Calculated properties

Crystal & Space group & Theory & Result & experiment \\
\hline
cadmium polonide & F-43m, cubic & DFT-HSE06 & calculated E_g^dir 0.18 eV; calculated E_g (with SOC) 0.00 eV & - \\
NpO6Tl5 & C2/m, monoclinic & DFT-HSE06 & calculated E_g^dir 2.10 eV; calculated E_g (with SOC) 1.92 eV; calculated minimum direct band gap with spin-orbit coupling 1.92 eV & - \\
iron(II) selenate & Cmcm, orthorhombic & DFT-HSE06 & calculated E_g^dir 2.74 eV & - \\
Rb2GeBr5Cl & I4mm & r2SCAN+rVV10 & calculated E_g^dir 0.99 eV & - \\
EuH2NO5 & P21, monoclinic & DFT-HSE06 & calculated E_g^dir 3.56 eV & - \\
TiAt2 & P-3m1 & DFT-HSE06 & calculated E_g^dir 2.52 eV; calculated E_g (with SOC) 2.22 eV & - \\
BaLa2TeO7 & P21/c & DFT-r2SCAN & calculated E_g^dir 4.02 eV; calculated E_g (with SOC) 3.92 eV & - \\
LiAgGaBr5 & C2/c & DFT-HSE06 & calculated E_g^dir 3.88 eV; calculated E_g (with SOC) 3.85 eV & - \\
aluminum thiophosphate & P-42c, tetragonal & GW (G0W0 from r2SCAN) & calculated E_g^dir 5.07 eV; Z(VBM) 0.78; renormalisation factor Z at the conduction-band minimum 0.80 & - \\
Al2Cl8Cr & Pca21, orthorhombic & DFT-HSE06 & calculated E_g^dir 3.49 eV & - \\
Ca3AgO4 & Cmmm & DFT-HSE06 & calculated E_g^dir 1.47 eV & - \\
NO6TeY & Cmce, orthorhombic & DFT-HSE06 & calculated E_g^dir 4.21 eV; calculated E_g (with SOC) 4.21 eV; calculated minimum direct band gap with spin-orbit coupling 4.21 eV & - \\
LiO4Pu & P21/c, monoclinic & DFT-r2SCAN & calculated E_g^dir 1.77 eV; calculated E_g (with SOC) 1.15 eV & - \\
Zn2In2S5 & P63mc & DFT-HSE06 & calculated E_g^dir 0.86 eV; calculated E_g (with SOC) 0.84 eV & optical gap 2.65 eV (hexagonal, 77 K, from fundamental absorption edge) \\
AgCl6Ru & R-3, rhombohedral & DFT-HSE06 & calculated E_g^dir 1.03 eV & - \\
As2Ba3Pd & Pnma, orthorhombic & DFT-HSE06 & calculated E_g^dir 0.85 eV; calculated E_g (with SOC) 0.79 eV & - \\